First-principles data

a-WO3 surface (4.1 OH nm⁻²) representing the native oxide of tungsten, ethanol adsorbed, slab cell with a surface area of 1.46 nm² by r2SCAN+rVV10 (remark: one patch of a glass that a learned potential made) → shortest distance from the molecule's O to the surface's W 2.21 Å, shortest distance from the molecule's H to the surface's O 1.60 Å, elongation of the molecule's most stretched O-H bond on adsorption 3 %, net Bader charge of the adsorbed molecule 0.09 e